Computed values

formula  symmetry  system  theory  remark  result  measured
LaCu2BS4  P3_121, trigonal  (10-10) surface  DFT-r2SCAN  -  surface energy 0.64 J/m2  -
AcN  R3m, rhombohedral  -  optB86b-vdW  -  volume 21.0 Å³/atom  -
Zr3C2Cl2  P-3m1, trigonal  -  DFT-PBEsol  -  volume 17.1 Å³/atom  -
LiY6Al3Se14  P3  -  r2SCAN+rVV10  -  density 5.14 g/cm³; energy above competing phases 10 meV/atom; cohesive energy 4.97 eV/atom  -
AlOF  P-6m2, hexagonal  -  DFT-r2SCAN  -  density 3.33 g/cm³; energy above competing phases 119 meV/atom; cohesive energy 5.88 eV/atom  -
LaBeB3O7  Pc  -  DFT-r2SCAN  -  mean linear thermal expansion at 300 K in the full quasi-harmonic approximation by r2SCAN 7.2 10⁻⁶/K; share of the positive part of the expansion at 300 K that modes with a negative Grüneisen parameter cancel, by r2SCAN 0.00 %  -
W3O5(PO4)2  P2_1/c, monoclinic  -  r2SCAN+rVV10  -  shear modulus 72 GPa; Young's modulus 165 GPa  -
ordered WSe1.5S0.5  P6_3/mmc, hexagonal  temperature: 300  r2SCAN+rVV10  -  lattice thermal conductivity in its best direction at 300 K by the Boltzmann equation in r2SCAN 56.14 W/(m K); mean lattice thermal conductivity with one isotope of each element at 300 K by the Boltzmann equation in r2SCAN 40.18 W/(m K); share of the heat-carrying phonons' scattering that is by four-phonon collisions at 300 K by the Boltzmann equation in r2SCAN 2.1 %; free path beyond which half of the heat is carried at 300 K by the Boltzmann equation in r2SCAN 226.9 nm; lattice thermal conductivity along a at 300 K by the Boltzmann equation in r2SCAN 56.14 W/(m K); lattice thermal conductivity along b at 300 K by the Boltzmann equation in r2SCAN 56.14 W/(m K)  -
La3Ni2B2N3  I4/mmm  (110) surface, no spin  DFT-r2SCAN  -  work function 2.51 eV  -
half-Heusler HfIrSb  F-43m, cubic  temperature: 900, bands: hse06, carriers: holes, doping: 19  AMSET without the carriers' screening of phonons (r2SCAN's bands fitted to HSE06's, with spin-orbit coupling)  -  Seebeck coefficient with 10¹⁹ holes per cm³ at 900 K by AMSET 454 μV/K; peak power factor with holes at 900 K by AMSET 39.0 μW/(cm K²); peak power factor with holes at 900 K by AMSET along the best axis 39.0 μW/(cm K²); ratio of the best axis's peak power factor with holes at 900 K by AMSET to the worst axis's at that doping 1.0; peak figure of merit with holes at 900 K for an assumed lattice 1.44  -
MnP-type PtSi  -  -  HSE06, intrinsic part, bands filled at 300 K  -  spin Hall conductivity in HSE06 109 ħ/e S/cm; spin Hall conductivity in HSE06 with the spin along its own flow 73 ħ/e S/cm  -
alpha-BeCl2  Ibam  -  r2SCAN+rVV10  -  formation energy -1.69 eV/atom  formation enthalpy -490.8 kJ/mol (orthorhombic, 298 K)
LiCu2Si3P3S3  P31  (0001) surface  r2SCAN+rVV10  may be polar  surface energy 0.75 J/m2  -
Cs2PbGe  I4_1cd, tetragonal  (100) surface  DFT-r2SCAN  -  surface energy 0.17 J/m2  -
RbCaI3  Pnma, orthorhombic  -  r2SCAN+rVV10  -  bulk modulus 16 GPa  -
SrBe2Si2O7  Pmn2_1, orthorhombic  -  DFT-r2SCAN  -  shear modulus 63 GPa; Young's modulus 150 GPa  -
Ag2CdGeTe3Se  Cm, monoclinic  -  DFT-HSE06  -  calculated band gap 0.64 eV  -
K7Mg7H8F13  P-4m2  -  DFT-r2SCAN  -  volume 12.6 Å³/atom  -
CuCdGaS3  Cm, monoclinic  -  DFT-HSE06  -  volume 21.0 Å³/atom  -
Ru2TaIn  Fm-3m, cubic  temperature: 300, grain: 20  Boltzmann equation in r2SCAN+rVV10  -  mean width of the phonons, as a share of their frequency, at 300 K by the Boltzmann equation in r2SCAN 0.40 %; share of the lattice thermal conductivity that is tunnelling between modes at 300 K by the Boltzmann equation in r2SCAN 1.00 %  -
Ti2MoZn  P4/mmm, tetragonal  -  DFT-r2SCAN  -  density 6.80 g/cm³; energy above competing phases -14 meV/atom; cohesive energy 4.32 eV/atom; states at Fermi level 0.92 per eV per atom  -
Cu3Si2  R-3m  (01-15) surface  DFT-r2SCAN  -  work function 4.57 eV  -
Y3InO  Pm-3m, cubic  spin-orbit: if heavy  r2SCAN with the coupling to phonons  -  Sommerfeld coefficient γ in r2SCAN, with any correction for spin-orbit coupling 9.64 mJ/(mol K²)  -
PdRe2O8  C2/c, monoclinic  -  DFT-HSE06  -  calculated band gap 3.10 eV  -